Calculated properties

Crystal & Theory & Work of separation [J/m²] & Shortest distance across [Å] & Interface dipole [eV] \\
\hline
Cmc21 Ca3Ti2O7(100) on P42/nmc ZrO2(100) & r2SCAN+rVV10 & 1.34 & 2.08 & -2.07 \\